- a-InGaO (In:Ga = 1:2), O atom (neighbours Ga at 1.83 Å (which has 4 O), Ga at 1.85 Å (4 O), In at 2.53 Å (6 O); 2.79 Å from the defect) at an O vacancy (charge +2; the missing O was bonded to 1 In and 3 Ga; nearest metals Ga at 1.8 Å, Ga at 2.3 Å, In at 2.8 Å, Ga at 3.2 Å and Ga at 3.5 Å), 1 eV broadening, energy scale calibrated to ZnO's measured peak: r²SCAN with a full core hole (remark: such values missed their lab check; a learned potential made the glass) photon energy at which the O K-edge absorption cross section first reaches 0.25 Mb 531.97 eV, E_centroid (O K-edge XAS, 528–548 eV) 538.35 eV, position of the 1st of 2 absorption peaks at the O K edge 533.7 eV, O K-edge photoabsorption peak location (no. 2 of 2) 535.6 eV
- attack of F⁻(aq) that cleaves the Zr–O linkage in Zr(OSiH3)2(OH)–OSiH3 (a molecular model of zirconium silicate), 3 further explicit waters, etchant at 1 mol/L, a path on which the metal first binds the new group: PBE0-D3(BJ)/SMD//B3LYP-D4 (remark: this method missed its lab check; includes the metal's uptake of water; the metal may hold too few waters; forms with a further bridge, which can be much lower, were left out) Gibbs free energy of the reactant complex relative to the separated reactants at 25 °C -10.3 kJ mol⁻¹, Gibbs free energy of the first transition state (Zr-F bond formation) relative to the separated reactants at 25 °C 28.0 kJ mol⁻¹, Gibbs free energy of the first intermediate (bond intact, new non-water ligand on the metal) relative to the separated reactants at 25 °C -42.0 kJ mol⁻¹, free energy of the second transition state (2 hydrogen transfers) with respect to the isolated reactants at 25 °C -5.0 kJ mol⁻¹, G(INT2) − G(separated reactants) at 25 °C (bond intact, new non-aqua ligand on the metal) -11.7 kJ mol⁻¹, ΔG(TS3, Zr–O cleavage) vs. separated reactants at 25 °C 5.8 kJ mol⁻¹
- bare amorphous InGaZnO4, band of the symmetric Zn-O stretch of O bonded to Al and three Zn (mixed with the motion of the slab's own bonds; one mode per cell) at the reacting site before the step AlMe2* → AlMe* + Me* (earlier: AlMe3 monomer dissociates at its bond to Me), 1.2 nm² cell: rev-vdW-DF2 (remark: one small patch, and a learned potential made the glass) d_avg of the bonds involved in the stretching mode 1.993 Å
- an O vacancy in amorphous Ga-Zn oxide (Ga:Zn = 1:5): DD-PBE0 (remark: a learned potential made the glass; not checked against measurements) SD over sites of the lowest one-hop vacancy diffusion barrier, charge state +2 0.37 eV
- •As(Ga2As) dangling bond near the Al2O3/GaAs(001) interface with As termination, 1.6 Å into the GaAs from interface 2, the lower As-terminated (001) face of GaAs against Al2O3, total charge 0, reaction: among the atoms of As-H + HF, a step that breaks As-H, As-H, Ga-As and Al-F and forms As-As, As-H, Ga-H, Al-F, O-Al and Al-F: HSE06 (remark: one path at one site in one model; an end point may not be fully relaxed; not checked against measurements) reactant-state energy measured from the neutral passivated site and a gas-phase HF molecule at infinite separation -1.53 eV, EFS relative to isolated neutral passivated site + HF(g) -1.00 eV
- m-hafnium oxide, substitutional carbon impurity at the oxygen site complexed with a substitutional silicon impurity at the hafnium site (CO–SiHf), on the O site with 4 Hf neighbours at a mean 2.20 Å, net spin 0 μB at charge 0 and 1 μB at charge -1: HISS (remark: it has rearranged away from the named sites; one charge is never the lowest (negative U); a lower electronic state was found; such values missed their lab check) reorganisation energy λ for q = 0, starting at the q = -1 equilibrium geometry 2.15 eV
- bare Ir(111) surface, band of the antisymmetric Mo-F stretch of F bonded to Ir and Mo (one mode per cell) at the reacting site after the step MoF6 → MoF5* + F*, 1.0 nm² cell: PBEsol (remark: such values missed their lab check in r2SCAN+rVV10; the product may have lower forms) harmonic vibrational frequency 334 cm-1
- Pt on Ru's site in amorphous Ru46W28N26, mean over sites: RPBE on r²SCAN geometries (remark: not checked against measurements; a learned potential made the glass; the glass settled further at some sites; only 2 sites gave a value) E_sub (vs. bulk Pt and bulk Ru) 0.06 eV